First-principles data

According to rev-vdW-DF2, Zr₂TiS₆ (P3̄1m) has a frequency of the lowest Γ-point optical mode (negative values denote imaginary frequencies) of 61.96 1/cm.
At the optB88-vdW level, GaBN₂ (R3m) shows a frequency of the lowest Γ-point optical mode (negative values denote imaginary frequencies) of 258.2 1/cm.
According to MACE-MPA-0 (machine-learned potential), Fe2CoGe (F-43m) has a frequency of the lowest Γ-point optical mode (negative values denote imaginary frequencies) of 204.7 1/cm.
According to SevenNet-0 (machine-learned potential), Y₂CoPt₃Si₄ (P4̄m2) has a frequency of the lowest Γ-point optical mode (negative values denote imaginary frequencies) of 53.13 1/cm.